First-principles data

With r2SCAN, we obtain for manganese iron cobalt germanide (MnFe4Co6Ge) in Imm2 an average nearest-neighbor distance around Fe (CN = 8) of 2.462 Å.